free-standing HfO2 slab (parent phase: monoclinic P21/c, orientation: (-111), cation layers: 6), with 2 H2O taken up on each face, doped with 1 La for Hf and 1 interstitial H per 44 Å² cell, dopants in the middle layers; r²SCAN on r²SCAN+rVV10 geometries (remark: not checked against measurements); solution energy E_sol referenced to h-La2O3, H2O and m-HfO2 1.088 eV per La
6-cation-layer unsupported (101) slab of anatase TiO2 (space group I41/amd), p(2×1), clean surfaces, 1 La on Ti sites plus 1 H interstitial per 39 Å², dopants one cation layer below the surface; PBEsol on r²SCAN+rVV10 geometries (remark: not checked against measurements); solution energy (taking up hexagonal La2O3 and H2O and giving off rutile TiO2) 1.218 eV per La; dopant-induced shift in the vacuum-level step ΔE_vac (dopant side minus far side) -0.15 eV